CH2C(O)CHCC adsorbed on the Ru(10-11) surface / rev-vdW-DF2 / shortest bond from adsorbate C to surface Ru 1.99 Å / shortest bond from adsorbate O to surface Ru 2.05 Å / longest C-C bond length within the adsorbate 1.46 Å / longest C-H bond length within the adsorbate 1.10 Å / C-O bond length within the adsorbate 1.33 Å